According to HSE06 hybrid DFT, LaMnSiN (P4/nmm) (spins alternating (110) planes) has a net moment of 0.0 μB/atom.

At the HSE06 hybrid DFT level, FePdSb (P4/nmm) (spins up-down-up-down) shows a net moment of 0.0 μB/atom.

According to DFT-LDA, Mn2CoS2O4 (#8) (+1.6% uniaxial strain along [010], other dimensions held) has a net moment of 0.6 μB/atom.

According to r²SCAN+SOC, MnS6F2 (#12) (-1.2% biaxial strain in the (010) plane) has a net moment of 0.6 μB/atom.